DFT results

We ran r2SCAN+rVV10 on (Ca, Si)-codoped w-AlN with Ca on 8.33% and Si on 8.33% of cation sites ((0001) film, +2% biaxial strain, one Al40Ca4Si4N48 SQS) and found that its ECN of N is 3.7 and its mean bond length of nitrogen atoms is 1.900 Å.

When CsCl-type IrAl(110) roughened by a compact island of about half a monolayer of its own atoms (periodic surface cell of 101 Å²) is calculated with PBEsol + Boltzmann transport (remark: the same calculation in r2SCAN missed its lab check on pure metals; a wider cell would probably scatter more), the drift-momentum loss fraction 1 − p on electron scattering (specular = 0) is 0.490, the thickness-normalized surface resistivity contribution, Δρ·t per surface, thick film, current-direction average is 20.01 μΩ cm nm, the (ρ − ρ_bulk)·d per surface of a thick film, current parallel to [001] is 19.37 μΩ cm nm and the (ρ − ρ_bulk)·d per surface of a thick film, current parallel to [1-10] is 20.58 μΩ cm nm.